Simulation summary

[rev-vdW-DF2] α-cristobalite SiO2(101) surface with 4.9 single silanol groups per nm², band of the bend of OH bonded to Si (the highest in wavenumber of 4 such; one mode per cell) at the reacting site after the step O-H* + Si(nPr)(OMe)3 → O-Si(nPr)(OMe)2* + MeOH, 1.6 nm² surface cell (remark: such values missed their lab check in r2SCAN+rVV10; the product may have lower forms): harmonic frequency = 1045 1/cm